DFT results

Si(001)-(2×1):H surface, apart from the reacting sites, reaction Si2Cl6(g) → Si2Cl5* + Cl* (dissociative adsorption) at neighbouring atoms of two dimers in one row (bare Si and bare Si), surface cell area 2.36 nm²
functional: r2SCAN+rVV10
R(Si-Si) in the transition-state geometry, new bond: 2.62 angstrom
d(Cl–Si) at the TS (bond formed): 3.29 angstrom
d(Si–Cl) at the TS (bond cleaved): 2.16 angstrom
lower bound on the imaginary frequency of the transition state: 52 cm⁻¹